Simulation summary

[PBE] chalcopyrite copper gallium ditelluride, neutral native Te interstitial, 32-atom simulation cell, with respect to the elemental phases: defect formation enthalpy ΔH_f = 2.3 eV
[r²SCAN] Cl₂CsO₆Rb (space group R3m), neutral Cl vacancy defect (site 2 of 2), 30-atom simulation cell, with respect to the elemental phases (remark: doubtful: it includes the strain energy of another functional's geometry): defect formation enthalpy ΔH_f = 1.7 eV
[PBEsol] Cd₂Te₃Zn (space group I4̄m2), neutral Zn on the Cd site, 30-atom simulation cell, with respect to the elemental phases: defect formation enthalpy ΔH_f = 0.0 eV
[PBEsol] AlIn₂N₅Sc₂ (space group R3m), neutral interstitial H, 40-atom simulation cell, with respect to the elemental phases: defect formation enthalpy ΔH_f = 1.9 eV
[LDA] SnGeSi (space group P3m1), neutral Si vacancy (next to 4 Sn), 24-atom cell, from the pure elements (remark: doubtful: it includes the strain energy of another functional's geometry): defect formation enthalpy ΔH_f = 1.5 eV
[PET-MAD-S 1.6 (machine-learned potential)] A15 IrNb₃, neutral Ir vacancy defect, 32-atom supercell, Ir-rich conditions: defect formation enthalpy ΔH_f = 4.8 eV
[PET-MAD-S 1.6+D3(BJ) (machine-learned potential)] Mo₃S₃Se₅W (space group P3m1), neutral S on the Se site (site 5 of 5), 36-atom simulation cell, with respect to the elemental phases: defect formation enthalpy ΔH_f = -0.5 eV
[PBEsol] 1T-PtSe2 (space group P-3m1), neutral Se vacancy, 27-atom cell, Pt-rich: defect formation enthalpy ΔH_f = 1.6 eV
[r²SCAN] La₄MgOS₆ (space group P6₃mc), neutral S vacancy defect (5-fold site), 24-atom simulation cell, with respect to the elemental phases: defect formation enthalpy ΔH_f = 4.5 eV
[PBEsol] ScInNb2O8 (space group P2), neutral O vacancy (next to 1 In, 1 Nb and 1 Sc), 24-atom cell, from the pure elements: defect formation enthalpy ΔH_f = 5.2 eV
[PET-MAD-S 1.6 (machine-learned potential)] AuBr₂IRb (space group P1̄), neutral Au on the I site, 30-atom simulation cell, with respect to the elemental phases (remark: doubtful): defect formation enthalpy ΔH_f = 1.4 eV
[LDA] Ti2NbN3 (space group P-1), neutral Ti vacancy (site 1 of 2), 24-atom cell, from the pure elements: defect formation enthalpy ΔH_f = 3.7 eV